| Compound | System | Method | Remark | ΔE_ads of the pre-reaction complex (negative when bound) [eV] | ΔE_rxn (separated reactants → separated products) [eV] | Energy change on going from infinitely separated reactants to surface-bound products, before any desorb [eV] | Desorption energy E_des of the gaseous product [eV] |
|---|---|---|---|---|---|---|---|
| OH-terminated α-cristobalite SiO₂(101) with 4.9 OH nm⁻² as single silanols | reaction Y-O-H* + Zr(NMe2)4 → Y-O-Zr(NMe2)3* + HNMe2 (next cycle's ligand exchange; following O-H* + YCp3 → O-Y(C5H5)2* + CpH and then O-Y(C5H5)2* + H2O → O-Y(C5H5)(OH)* + CpH and then O-Y(C5H5)(OH)* + H2O → O-Y(OH)2* + CpH; the grafted Y is bonded to three O and one OH of the surface), cell area 1.63 nm² | rev-vdW-DF2//r²SCAN+rVV10 | not checked against measurements; a surface group had already gained or lost an atom, unlike in the equation; the starting fragment isn't quite the equation's | -1.78 | -1.32 | -2.19 | 0.87 |
| Si(110) slab whose topmost Si atoms each carry one H | reaction Si-H* + InMe3 → Si-InMe2* + CH4 (ligand exchange on a hydrogen-ended surface), cell area 1.25 nm² | HSE06-D3(BJ)//r²SCAN+rVV10 | not checked against measurements | -0.56 | -1.35 | -1.47 | 0.12 |